First-principles data

Compound, Symmetry, Case, Functional, Density of electronic states g(E) within roughly 0.4 eV on either side of the Fermi level [states/eV per atom], Degree of spin polarisation around E_F [%], M_tot per cell [Bohr magnetons], Largest atomic spin magnetic moment [Bohr magnetons]
BaV3O8, R-3, "N substituting for O (3-fold site), 1 in 24", DFT-r2SCAN, 0.072, 83.54, 2, 0.802